DFT results

CrTi2O6 [P-1, No. 2]
functional: r2SCAN+U
modulus of rigidity: 70 GPa
tensile modulus: 185 GPa

MnAlSi [I4mm, No. 107]
functional: DFT (r2SCAN)
band gap temperature coefficient near 300 K at fixed lattice (r2SCAN phonons): -0.198 meV/K